DFT results

SnAu2InBi (space group P3m1)
functional: DFT (PBEsol)
near-Fermi-level density of states (DOS, window half-width ≈ 0.4 eV): 0.423 states/eV per atom

ZrRh3Zn2 (space group P-3m1), Zn_Zr×, 36-atom cell
functional: DFT (r2SCAN)
near-Fermi-level density of states (DOS, window half-width ≈ 0.4 eV): 0.375 states/eV per atom

BiGaSnTe (space group R3m)
functional: HSE06+D3(BJ)
near-Fermi-level density of states (DOS, window half-width ≈ 0.4 eV): 0.048 states/eV per atom

Ba3Ta2O7 (space group I4/mmm), Nb_Ta, 12.5% Nb
functional: DFT (r2SCAN)
cell length a: 4.083 angstrom
lattice constant c: 21.69 angstrom
doped-site bond distance d_avg, averaged over the 6 nearest neighbours: 2.086 angstrom
relative change in mean atomic volume: 0.173 %

MgVN2(11-20) surface (space group R-3m), 8.7 Å film
functional: hybrid DFT (HSE06)
remark: doubtful
theoretical Eg: 0.5 eV

CaNi2In2 (space group C2/m)
functional: DFT (PBEsol)
volume per atom: 20 A^3/atom

Pd8Zn2As(001) surface (space group Immm), 19.7 Å film
functional: DFT (r2SCAN)
near-Fermi-level density of states (DOS, window half-width ≈ 0.2 eV): 0.394 states/eV per atom

K2PbHfSe4 (space group P2/m), Nb_Hf, 1 in 4
functional: DFT (r2SCAN)
M_tot per cell: 1 μ_B
max. atomic spin moment ms: 0.800 μ_B

Hf2InN(11-20) surface (space group R3m), 9.6 Å film
functional: DFT (PBEsol)
surface energy σ: 1.9 J m⁻²

CrSnO2 (space group P6_3/mmc), Pb_Sn, 1 in 8
functional: DFT (r2SCAN)
cell length a: 3.065 angstrom
lattice constant c: 13.15 angstrom
doped-site bond distance d_avg, averaged over the 2 nearest neighbours: 2.394 angstrom
relative change in mean atomic volume: 0.896 %

ZnHfO3 (space group R-3)
functional: SevenNet-0 (machine-learned potential)
bulk modulus B: 155 GPa

Mg3Pt2PdGa3(10-10) surface (space group P-62m), 6.0 Å film
functional: HSEsol
remark: doubtful: it includes the strain energy of another functional's geometry
surface energy σ: 1.4 J m⁻²

V10Co (space group C2/m)
functional: DFT (PBEsol)
near-Fermi-level density of states (DOS, window half-width ≈ 0.4 eV): 1.255 states/eV per atom
modulus of rigidity (Hill average): 48.44 GPa
isotropic Young's modulus in the Voigt–Reuss–Hill (VRH) scheme: 134.8 GPa
VRH Poisson's ratio: 0.391
longitudinal wave velocity of the polycrystalline aggregate: 6.296 km s⁻¹
shear sound speed (polycrystalline): 2.664 km s⁻¹

SrGaAlSe4(100) surface (space group P4/nbm), 11.5 Å film
functional: hybrid DFT (HSE06)
E_vac − E_CBM: 3.6 eV

NaScBi2O6 (space group R3)
functional: r2SCAN0
remark: doubtful
theoretical largest gap near EF: 3.019 eV

Mg2Rh3Si (space group Cmmm)
functional: DFT (r2SCAN)
cell length a: 4.239 angstrom
cell parameter along the b axis: 12.73 angstrom
lattice constant c: 6.126 angstrom